Simulation summary

Zn2Ru2CaB (space group P4/mmm) / HSE06 / density of states within about 0.4 eV of the Fermi energy: 0.456 states/eV per atom
ScSb (space group P6_3/mmc) / vdW-DF (remark: doubtful) / density of states within about 0.4 eV of the Fermi energy: 0.222 states/eV per atom
Al9Pd2Sr3 (space group Immm), Sn at the Al position (4-fold site), 3.7% Sn / r²SCAN+D3(BJ)-ATM+SOC (remark: doubtful: the cells may differ in a second way, such as a distortion that only some of them made, so their differences needn't come from the stated change) / density of states within about 0.4 eV of the Fermi energy: 0.350 states/eV per atom
RhIrY2 (space group P4/mmm), Pt at the Rh position, 1 in 8 / PBEsol / density of states within about 0.4 eV of the Fermi energy: 0.428 states/eV per atom